Simulation summary

an O vacancy near the interface of HfO2 on Si(001), 6.5 Å into the amorphous HfO2 from interface 1, the upper (001) face of Si against HfO2, total charge 0, reaction: the O vacancy + H2 → 2 H on its cations
functional: HSE06
remark: one path at one site in one model; the H2 is bound to the site; not checked against measurements
final-state energy relative to the isolated neutral site and gas-phase H2: -1.24 eV

α-cristobalite SiO2(101) with 4.9 single silanols per nm², reaction O-Co(C5H5)* + iPrOH → O-Co(OiPr)* + CpH (co-reactant's ligand exchange; following O-H* + CoCp2 → O-Co(C5H5)* + CpH; the grafted Co is bonded to one O and one OH of the surface), 1.63 nm² cell
functional: transition-state theory on RPBE//r²SCAN+rVV10
remark: r2SCAN+rVV10 missed its lab check on barriers; a second program differs on some of this step's energies; the reference surface isn't in its lowest form; the reference surface relaxed to a lower form
log10 k_ads→TS (k in s⁻¹) at 100 °C: -5.5
log10 k_ads→TS (k in s⁻¹) at 200 °C: -1.8
log10 k_ads→TS (k in s⁻¹) at 300 °C: 0.6
log10 k_ads→TS (k in s⁻¹) at 400 °C: 2.3

reaction Hf(HCl)CpNCl* → HfCpNCl* + HCl* on Hf/N-terminated HfN(100)
functional: harmonic transition-state theory on r²SCAN+rVV10//rev-vdW-DF2
remark: the same calculation in rev-vdW-DF2 missed its lab check on barriers; an earlier saddle may be higher; a reactant or product has no intact minimum
log10 of the forward rate constant in s⁻¹ at 200 °C: 5.5
log10 of the forward rate constant in s⁻¹ at 300 °C: 7.0
log10 of the forward rate constant in s⁻¹ at 400 °C: 8.0

HfSiO4 (I41/amd), N on O's site next to P on Si's site, charge -2
functional: r2SCAN
O Bader charge (one atom, 4.6 Å from the defect center): -1.44 e

missing O atom near the interface of a GeO2 film on Ge(001), 1.9 Å into the amorphous GeO2 from interface 1, total charge 0, reaction: Ge-Ge + H2O → Ge-OH + H-Ge
functional: r²SCAN + harmonic transition-state theory
remark: one path at one site in one model; may include a change elsewhere in the stack; only H's modes are counted, with one too many at the saddle; no tunnelling; not checked against measurements
hydrogen/deuterium rate ratio of the forward reaction at 125 °C: 1.7
hydrogen/deuterium rate ratio of the forward reaction at 400 °C: 1.4

Si vacancy near the interface of a SiO2 layer on 4H-SiC(1-100), depth 1.0 Å on the 4H-SiC side of interface 1, 3C+1O coordination
functional: HISS
remark: one site in one model; the defect moves or rebonds away from this site; includes a wider rearrangement of the stack; the same calculation in HSE06 missed its lab check
effective correlation energy U_eff at charge state +1: 0.98 eV
effective correlation energy U_eff at charge state 0: 0.50 eV

AlN, Ge-H pair (Ge_Al–H_i), charge -1, spin 1/2, about Cs symmetry, nucleus: N with 3 Al at 1.85 to 1.89 Å and 1 Ge at 2.01 Å, 2.01 Å from the atom with the most spin, mean of 2 alike
functional: HSE06
remark: this charge is never the stable one
¹⁴N A-tensor eigenvalue of smallest magnitude: 34.7 MHz
¹⁴N principal hyperfine coupling constant (middle by magnitude): 35.0 MHz
principal ¹⁴N hyperfine coupling constant of largest magnitude: 48.9 MHz
part of the ¹⁴N hyperfine constant a_iso due to core-electron spin polarization: -3.97 MHz

wurtzite GaN (P63mc), In on Ga's site next to a vacancy of Ga, charge -3, atom: N with 2 Ga at 1.84 Å and 1 In at 2.03 Å, 2.0 Å from the defect
functional: r2SCAN
QTAIM atomic charge of N in the ground state: -1.54 e
change in N Bader charge relative to the perfect crystal: 0.07 e